DFT results

manganese bismuth selenide (space group C2/m)
functional: r²SCAN+rVV10
elastic constant C11: 75.1 GPa
elastic constant C12: 27.1 GPa
elastic constant C13: 32.6 GPa
elastic constant C22: 95.1 GPa
elastic constant C23: 41.7 GPa
elastic constant C33: 69.9 GPa

YNi5Si3 (space group Pnma)
functional: r2SCAN meta-GGA
elastic constant C44: 114 GPa
elastic constant C55: 72.0 GPa
elastic constant C66: 66.4 GPa

LuBiO4 (space group I4_1/a)
functional: r2SCAN meta-GGA
remark: elastically unstable
elastic constant C16: -40.1 GPa

ScZrIr (space group Pnma)
functional: r2SCAN meta-GGA
elastic constant C44: 37.6 GPa
elastic constant C55: 27.5 GPa
elastic constant C66: 38.6 GPa